Simulation summary

Task: estimate the HSE12 result for neutral V_In in ordered In₀.₂₅Al₀.₇₅P (space group Pc) (32-atom simulation cell) (remark: doubtful: the cell, or its vacuum, may be too small for this result).
Answer: theoretical widest gap near the Fermi level 1.419 eV, theoretical gap between filled and empty levels 1.308 eV, net spin moment of the cell 1 μB and largest spin moment on one atom 0.337 μB

Q: What does hybrid DFT (HSE06) give for Sr₂ZnO₃ (space group Immm)?
A: The lattice constant a is 3.480 Å, the lattice constant b is 3.975 Å and the lattice constant c is 12.96 Å.

Q: What does CAM-B3LYP give for zircon (ZrSiO₄)?
A: The theoretical widest gap near the Fermi level is 9.787 eV and the theoretical gap between filled and empty levels is 9.787 eV.
Experimentally, ZrSiO4 (I41/amd) has a band gap of 6.5 eV (body-centred tetragonal, approximate).

Q: What does hybrid DFT (HSE06) give for Si substituting for In in PtIn2 (space group Fm-3m) (1 in 16)?
A: The substitution energy is 0.56 eV.

Task: estimate the hybrid DFT (HSE06) result for neutral Rh_Sc in ScRh₂NiB (space group P4/mmm) (30-atom simulation cell).
Answer: density of states within about 0.4 eV of the Fermi level 0.260 states/eV per atom, spin polarisation near the Fermi level -21.57 %, net spin moment of the cell 3.251 μB and largest spin moment on one atom 1.924 μB

Task: estimate the DFT-PBEsol result for F substituting for O in Sr3CaIrO6 (space group R-3c) (1 in 24).
Answer: substitution energy -0.90 eV

Task: estimate the MS0 result for a 2D form of Li₂SeI₆ (space group R3̄) (3-layer).
Answer: ionization potential 6.58 eV

Task: estimate the vdW-DF-cx result for a 2D form of platinum disulfide (PtS₂) (space group Pbca) (1 ML).
Answer: ionization potential 5.76 eV

Q: What does DFT (LDA) give for the (010) facet of La₃NiSi₃ (space group Imm2) (4.3 Å thin film)?
A: The work function is 2.90 eV.

Task: estimate the r2SCAN+rVV10+SOC result for a neutral Ti-on-W antisite in Ti2W (space group I4/mmm) (27-atom cell).
Answer: density of states within about 0.4 eV of the Fermi level 1.434 states/eV per atom

Task: estimate the r2SCAN+D4 result for ordered In₀.₂₅Ga₀.₇₅Sb (space group Pm).
Answer: theoretical gap between filled and empty levels 0.000 eV

Q: What does PET-OMat-S (machine-learned potential) give for VNi (space group P4/mmm) (remark: without LO-TO splitting)?
A: The highest zone-center phonon frequency is 276 cm⁻¹.

Q: What does DFT-PBEsol give for the (001) surface of Zr2In (space group C2/m) (20.7 Å film)?
A: The theoretical band gap is 0.00 eV.

Q: What does DFT (r2SCAN) give for TiTa₅NiPt (space group Pmm2)?
A: The mean distance from Ni to its 12 nearest neighbours is 2.843 Å.

Q: What does MACE-MPA-0 (machine-learned potential) give for marcasite-type NiSe2 (space group Pnnm)?
A: The formation energy is -0.25 eV per atom.
When NiSe2 (Pa-3) is measured, the formation enthalpy is -0.37582 eV/atom.

Q: What does DFT (r2SCAN) give for the (101) facet of BaYCo₄P₄ (space group P4/mmm) (7.0 Å thin film)?
A: The density of states within about 0.2 eV of the Fermi level is 0.530 states/eV per atom.

Q: What does mBEEF give for neutral V_Sn (next to 2 Si and 2 Sn) in ordered Si₀.₅Ge₀.₁₂₅Sn₀.₃₇₅ (space group Cmm2) (32-atom supercell, referenced to the pure elements) (remark: doubtful: it includes the strain energy of another functional's geometry)?
A: The formation energy is 2.39 eV.

Task: estimate the GW (G₀W₀@r2SCAN) result for Sb_Bi in RbMgBi (space group P4/nmm) (on 1 of 8 sublattice sites).
Answer: theoretical widest gap near the Fermi level 0.980 eV and theoretical gap between filled and empty levels 0.980 eV

Q: What does r2SCAN+SOC give for LaRhGa (space group P6̄2m)?
A: The density of states within about 0.2 eV of the Fermi level is 0.799 states/eV per atom.

Task: estimate the DFT (LDA) result for LaTiMnB₂ (space group F222).
Answer: net magnetic moment 0.18 μB per atom

Q: What does DFT (r2SCAN) give for Y4Ga2N (space group I4/mmm)?
A: The density of states within about 0.2 eV of the Fermi level is 0.468 states/eV per atom.

Q: What does hybrid DFT (HSE06) give for the (112̄0) facet of HfTi₂C₂ (space group R3̄m) (7.9 Å thin film)?
A: The theoretical band gap is 0.00 eV.

Q: What does DFT-PBEsol give for the (101) facet of V₅RuFe₄ (space group P4/mmm) (8.5 Å thin film) (remark: doubtful)?
A: The density of states within about 0.2 eV of the Fermi level is 1.081 states/eV per atom, the spin polarisation near the Fermi level is 16.89 % and the largest spin moment on one atom is 1.319 μB.

Q: What does DFT-PBEsol give for ZrTa₅Ir₂ (space group P4̄m2)?
A: The formation energy is -0.46 eV per atom.